Computed values

Within HSE06, an O vacancy near the interface of the (001) face of monoclinic HfO2 on amorphous SiO2 (a-SiO2 side, 3.5 Å from interface 2, site with 2 Si nearest neighbors) (remark: one site in one model; a metastable level; this method missed its lab check) is found to have a vertical level above the valence band of monoclinic HfO2, charge +1 to 0 of 3.15 eV, an ionic relaxation energy in charge state 0 after a vertical transition from charge state +1 of 2.06 eV and a ΔQ (+1/0) of 3.3 amu^½ Å.